DFT results

Within r2SCAN+rVV10, IrTe5 (space group C2/m) is found to have a mean Bader atomic volume of iridium of 20.7 Å3 and a mean Bader atomic volume of tellurium of 29.7 Å3.

ZnBeS2 (space group Pmn2_1, orthorhombic) was studied in DFT (r2SCAN), where its Zn 3d orbital occupancy per atom equals 10, its normalized first moment of the occupied Zn 3d projected density of states about the VBM equals -6.24 eV, its S 3p orbital occupancy per atom equals 4.9 and its normalized first moment of the occupied S 3p projected density of states about the VBM equals -2.83 eV.

Y3WC3 (space group Cmcm, orthorhombic) was studied in DFT (r2SCAN), where its average net Bader charge per Y atom equals 1.78 e, its average net Bader charge per W atom equals 0.63 e and its average net Bader charge per C atom equals -1.99 e.

Within r2SCAN+rVV10, RbBaUS4 (space group I4mm, tetragonal) is found to have an electron DOS effective mass of 9.9 mₑ, an effective density of states in the conduction band at 300 K of 7.8e+20 per cm³, a spacing of the two lowest conduction bands in the spin channel of the CBM of 0.00 eV, a hole DOS effective mass of 26 mₑ, an effective valence band density of states (300 K) of 3.4e+21 per cm³ and a VB1–VB2 splitting in the spin channel of the VBM of 0.20 eV.